Simulation summary

crystal & case & functional & remark & areal density of contacts from the film's N to the electrode's Sr [per nm²] & shortest length of contacts from the film's N to the electrode's Sr [Å] & mean length of contacts from the film's N to the electrode's Sr [Å] \\
\hline
a shorted capacitor of wurtzite GaN (0001) between SrO-ended SrVO3(001) electrodes & 8 cation planes thick, cubic perovskite SrVO3 strained to fit the film, abrupt single-domain model, at the interface that the polarization points toward & r²SCAN+rVV10 & not checked against measurements; an electrode reconstructed & 2.3 & 3.12 & 3.12 \\